DFT results

α′-Ag3In (Pm-3m) (at 15 GPa) was studied in PBE (remark: doubtful), where its density of states N(E) averaged over approximately E_F ± 0.2 eV equals 0.275 states/eV per atom.
Within PBEsol, Ga2PSb (P4/mmm) is found to have a density of states N(E) averaged over approximately E_F ± 0.2 eV of 0.530 states/eV per atom and a mean carrier speed at the Fermi energy of 8.221 10⁵ m/s.
Nb2Se5 (I4/mmm) was studied in r2SCAN, where its density of states N(E) averaged over approximately E_F ± 0.2 eV equals 0.491 states/eV per atom.
Al2YGe2 (P-3m1) was studied in r2SCAN, where its density of states N(E) averaged over approximately E_F ± 0.2 eV equals 0.292 states/eV per atom.
Co2RuTa (P4/mmm) (sheared by +1.8% between the [110] and [001] axes) was studied in r2SCAN, where its density of states N(E) averaged over approximately E_F ± 0.2 eV equals 0.902 states/eV per atom, its mean carrier speed at the Fermi energy equals 3.434 10⁵ m/s, its strain energy per atom equals 2.384 meV per atom and its shear stress σ_s equals 3.331 GPa.
Within PBE, Ga2AsSb (R3m) (uniaxial strain ε = +1.5% along [0001]) is found to have a density of states N(E) averaged over approximately E_F ± 0.2 eV of 0.023 states/eV per atom.
Al2Zr5C3 (R-3m) (under biaxial strain of +0.5% in the (0001) plane) was studied in PBEsol, where its density of states N(E) averaged over approximately E_F ± 0.2 eV equals 0.286 states/eV per atom, its strain energy per atom equals 0.866 meV per atom and its average in-plane stress (σ_xx + σ_yy)/2 (tensile > 0) equals 1.679 GPa.
Within LDA, Sn2AuCu3Ag2 (Pm) (with the lattice vectors of Ag2Cu3NiSn2) is found to have a density of states N(E) averaged over approximately E_F ± 0.2 eV of 0.237 states/eV per atom.
Within PBEsol, Cu5Ag2Mn3 (P4/mmm) (under biaxial strain of -0.8% in the (001) plane) is found to have a density of states N(E) averaged over approximately E_F ± 0.2 eV of 0.616 states/eV per atom, a spin polarization P close to the Fermi level of -55.04 % and a maximum site-projected spin moment of 3.406 μ_B.
NiPt3Ge2Si2 (Pm) was studied in WC, where its density of states N(E) averaged over approximately E_F ± 0.2 eV equals 0.282 states/eV per atom.
4H-Cu (P63/mmc) was studied in r2SCAN, where its density of states N(E) averaged over approximately E_F ± 0.2 eV equals 0.284 states/eV per atom and its mean carrier speed at the Fermi energy equals 10.57 10⁵ m/s.
Sr2HfNbO6 (I4/m) (-0.75% biaxial strain in the (100) plane) was studied in PBEsol, where its density of states N(E) averaged over approximately E_F ± 0.2 eV equals 0.236 states/eV per atom, its strain energy per atom equals 1.677 meV per atom and its average in-plane stress (σ_xx + σ_yy)/2 (tensile > 0) equals -2.561 GPa.
Within optB88-vdW, CoFe (P21/m) is found to have a density of states N(E) averaged over approximately E_F ± 0.2 eV of 0.967 states/eV per atom, a spin polarization P close to the Fermi level of -64.16 % and a maximum site-projected spin moment of 2.501 μ_B. Measurements on Fe0.5Co0.5 (alloy) find an ordered moment of 2.9 μB (for Fe, neutron diffraction).
PtGe2 (Pnnm) was studied in LAK, where its density of states N(E) averaged over approximately E_F ± 0.2 eV equals 0.344 states/eV per atom.
Ge2BC2 (I4/mmm) was studied in PBE, where its density of states N(E) averaged over approximately E_F ± 0.2 eV equals 0.161 states/eV per atom.
MoNbCN (P3m1) (uniaxial strain ε = +1.5% along [0001]) was studied in LAK, where its density of states N(E) averaged over approximately E_F ± 0.2 eV equals 0.269 states/eV per atom and its mean carrier speed at the Fermi energy equals 3.659 10⁵ m/s.